Computed values

Within HSE06 + SOC, p-type carriers in orthorhombic caesium metavanadate (CsVO3) [No. 57] (remark: The holes are so heavy that they may hop rather than move in bands, which the calculation assumes) is found to have a 600 K Seebeck coefficient when doped to 1e+18 carriers per cubic centimeter of 861 μV/K, a 600 K Seebeck coefficient when doped to 1e+19 carriers per cubic centimeter of 662 μV/K, a 600 K Seebeck coefficient when doped to 1e+20 carriers per cubic centimeter of 464 μV/K and a 600 K Seebeck coefficient when doped to 1e+21 carriers per cubic centimeter of 265 μV/K.